Q: What does r2SCAN+rVV10 give for a Cl atom (in AlCl2; bonded to Al) of reacted AlCl3 (split into AlCl2 (on Hf and O) and Cl (on Hf)) on clean m-HfO2(001) (areal coverage of 0.95 per square nanometer) (remark: the surface is metastable, as it has a lower form; other products may be lower)?
A: The r(Cl-Al) is 2.08 Å and the perpendicular height above the outermost heavy atom of the adsorbate-free substrate is 3.2 Å.

Task: estimate the r2SCAN+rVV10 result for a Cl atom (bonded to Al of the surface) of reacted SiHCl3 (split into Cl2HSi (on Al and N) and Cl (on Al)) on bare AlN(10-10) surface (areal coverage of 1.08 per square nanometer) (remark: other products may be lower).
Answer: length of the Cl-Al bond to the substrate 2.16 Å and perpendicular height above the outermost heavy atom of the adsorbate-free substrate 2.1 Å

Q: What does r2SCAN+rVV10 give for a Cl atom (in AlCl2; bonded to Al, and to Cu of the surface) of the adsorbed product of the step AlCl3 → AlCl2* + Cl* on bare (111)-oriented copper surface (areal coverage of 1.14 per square nanometer) (remark: the product may have lower forms)?
A: The r(Cl-Al) is 2.18 Å, the length of the Cl-Cu bond to the substrate is 2.59 Å and the perpendicular height above the outermost heavy atom of the adsorbate-free substrate is 2.7 Å.